{"formula": "Mo3Ru2", "sg": "R-3m", "xc": "r2SCAN meta-GGA", "unit-cell parameter a [angstrom]": 2.745, "lattice constant c [angstrom]": 34.46, "mass density [g cm⁻³]": 10.85, "average nearest-neighbor distance ⟨dNN⟩ [angstrom]": 2.664}
{"formula": "Mg3Lu4Ga", "sg": "P4/mmm", "xc": "DFT-LDA", "density of states N(E) averaged over approximately EF ± 0.2 eV [states/eV per atom]": 0.880}
{"formula": "ordered Ag2CdSi0.5Ge0.5S4", "sg": "Pm", "case": "biaxially strained by +1% in the (001) plane", "xc": "r2SCAN meta-GGA", "mh* (harmonic average over directions) [m_e]": 1.015, "E_strain [meV atom⁻¹]": 0.984, "avg. in-plane stress (+ = tension) [GPa]": 0.730}
{"formula": "HAlS2", "sg": "Pmn21", "xc": "r2SCAN+rVV10", "remark": "doubtful: it includes the strain energy of another functional's geometry", "ΔHf [eV atom⁻¹]": -0.90}